{"formula": "Zr2O", "sg": "P312", "case": "(0001) surface", "xc": "the study of adsorption in HSE06 (starting from r2SCAN's structures)", "remark": "on one of two sides that nearly tie", "HSE06-calculated hydrogen adsorption energy ΔE_H [eV]": -1.12}
{"formula": "Ca2Pt8Si", "sg": "P-6m2", "case": "(10-10) surface", "xc": "the study of adsorption in HSE06 (starting from r2SCAN's structures)", "HSE06-calculated hydrogen adsorption energy ΔE_H [eV]": -1.288, "ΔE_ads(CO) at the HSE06 level [eV]": -2.28, "atomic hydrogen adsorption energy minus CO adsorption energy with the HSE06 hybrid functional [eV]": 1.00}
{"formula": "In2Ti5N3", "sg": "R-3m", "case": "(01-12) surface", "xc": "the study of adsorption in HSE06 (starting from r2SCAN's structures)", "HSE06-calculated hydrogen adsorption energy ΔE_H [eV]": -0.61, "HSE06-calculated nitrogen adsorption energy ΔE_N [eV]": -1.28, "difference in adsorption energies (H minus N) at the HSE06 level [eV]": 0.66}
{"formula": "1T-NbS2", "sg": "P-3m1, no. 164", "case": "(0001) surface", "xc": "the study of adsorption in HSE06 (starting from r2SCAN's structures)", "HSE06-calculated hydrogen adsorption energy ΔE_H [eV]": 0.01}
{"formula": "NiSb2", "sg": "Pnnm", "case": "(101) surface", "xc": "the study of adsorption in HSE06 (starting from r2SCAN's structures)", "HSE06-calculated hydrogen adsorption energy ΔE_H [eV]": 0.35, "HSE06-calculated chlorine adsorption energy ΔE_Cl [eV]": -0.15, "difference in adsorption energies (H minus Cl) at the HSE06 level [eV]": 0.50}
{"formula": "SnTiO4", "sg": "Cmmm, no. 65", "case": "(100) surface", "xc": "the study of adsorption in HSE06 (starting from r2SCAN's structures)", "HSE06-calculated hydrogen adsorption energy ΔE_H [eV]": -1.23}
{"formula": "CdAuAg3", "sg": "P21/m, no. 11", "case": "(010) surface", "xc": "the study of adsorption in HSE06 (starting from r2SCAN's structures)", "HSE06-calculated hydrogen adsorption energy ΔE_H [eV]": 0.15, "HSE06-calculated chlorine adsorption energy ΔE_Cl [eV]": -0.66, "difference in adsorption energies (H minus Cl) at the HSE06 level [eV]": 0.81}
{"formula": "Ti5GeSb2", "sg": "I4/mcm", "case": "(101) surface", "xc": "the study of adsorption in HSE06 (starting from r2SCAN's structures)", "HSE06-calculated hydrogen adsorption energy ΔE_H [eV]": -1.39, "HSE06-calculated nitrogen adsorption energy ΔE_N [eV]": -3.45, "difference in adsorption energies (H minus N) at the HSE06 level [eV]": 2.058}
{"formula": "Ta3Y2Ge4", "sg": "Pnma, no. 62", "case": "(010) surface", "xc": "the study of adsorption in HSE06 (starting from r2SCAN's structures)", "HSE06-calculated hydrogen adsorption energy ΔE_H [eV]": -0.93, "ΔE_ads(OH) at the HSE06 level [eV]": -1.752, "atomic hydrogen adsorption energy minus OH adsorption energy with the HSE06 hybrid functional [eV]": 0.82}
{"formula": "Bi2Fe4O9", "sg": "Pbam", "case": "(100) surface", "xc": "the study of adsorption in HSE06 (starting from r2SCAN's structures)", "HSE06-calculated hydrogen adsorption energy ΔE_H [eV]": -0.83}
{"formula": "Al2Ta3Si4", "sg": "C2, no. 5", "case": "(001) surface", "xc": "the study of adsorption in HSE06 (starting from r2SCAN's structures)", "HSE06-calculated hydrogen adsorption energy ΔE_H [eV]": -0.746}
{"formula": "TmNi2Si2", "sg": "I4/mmm", "case": "(103) surface", "xc": "the study of adsorption in HSE06 (starting from r2SCAN's structures)", "HSE06-calculated hydrogen adsorption energy ΔE_H [eV]": -0.492, "ΔE_ads(CO) at the HSE06 level [eV]": -1.29, "atomic hydrogen adsorption energy minus CO adsorption energy with the HSE06 hybrid functional [eV]": 0.80}